DFT results

Compound & Symmetry & Case & Method & Remark & Isotropic hyperfine parameter a for ²⁷Al [MHz] & b(²⁷Al) = (A$_{∥}$ − A$_{iso}$)/2 [MHz] \\
\hline
wurtzite aluminum nitride & P6$_{3}$mc & vanadium on the aluminum site, charge 0, spin 1, about C3v symmetry, nucleus: Al with 4 N at 1.88 to 1.90 Å, 3.13 Å from the atom with the most spin, mean of 6 alike & r²SCAN on HSE06 geometries & the isotropic part lacks core polarization & 8.84 & 0.83 \\